Simulation summary

crystal & symmetry & case & theory & result \\
\hline
Ru & P63/mmc & O adatom on the (0001) surface, unreconstructed vicinal (01-19) surface, close-packed A-type step (square microfacet), alternating A and B steps, average terrace width 10.5 Å, one O per 8.1 Å of step length, O at a step site bound to 2 step-edge Ru & DFT (PBEsol) & height above the unrelaxed step edge 1.21 Å; offset from the unrelaxed step edge towards the lower terrace 0.52 Å; shortest O-Ru distance 1.90 Å \\
Cu & Fm-3m & N adatom on the (111) surface, hcp-bound N at the foot of the A step (2 Cu_terrace, 1 Cu_foot), unreconstructed (557) vicinal with 12.4 Å wide terraces, step coverage 1 N per 7.6 Å & DFT (PBEsol) & height above the unrelaxed step edge -0.99 Å; offset from the unrelaxed step edge towards the lower terrace 3.04 Å; shortest N-Cu distance 1.81 Å \\
Ni & Fm-3m & adsorbed atomic S on the (111) surface, unreconstructed, with the A step (close-packed, with a square microfacet), on the vicinal (557) surface with terraces 12.0 Å wide, one S per 7.3 Å of step, with S at the step, in an hcp hollow, bonded to 2 Ni of the step's edge and 1 Ni of the terrace & DFT (PBEsol) & height above the unrelaxed step edge 1.50 Å; offset from the unrelaxed step edge towards the lower terrace -0.62 Å; shortest S-Ni distance 2.10 Å \\